Calculated properties

1. a-InGaZnO₄ at a low density of 5.24 g/cm³, O atom (bonded to 1 In and 2 Ga; 3.87 Å from the defect) at interstitial H (charge -1; as a hydroxyl; nearest metals Zn at 2.5 Å, In at 2.7 Å, In at 2.7 Å, Zn at 3.1 Å and In at 3.3 Å): DFT-r2SCAN (remark: not checked against measurements; a learned potential made the glass; it may ionize in a larger cell; metals trap two of the electrons, and in HSE06 such forms are almost never as stable as charge +1; includes a lasting rearrangement of the glass; without the cell's charged background, about 0.2 eV higher per unit of positive charge; with the core hole its sign may differ) initial-state chemical shift of the O 1s binding energy from its mean in the defect-free film 0.56 eV, defect-induced initial-state shift in the O 1s binding energy of the same atom 0.02 eV